At the r2SCAN+SOC level, Y6Ge2As3Se (P-1) shows a DOS within ~0.4 eV of EF of 0.330 states/eV per atom.
At the DFT-r2SCAN level, the (100) MgRh2Zn2 surface (P4/mbm) (3.4 Å thick) shows a DOS within ~0.2 eV of EF of 0.440 states/eV per atom.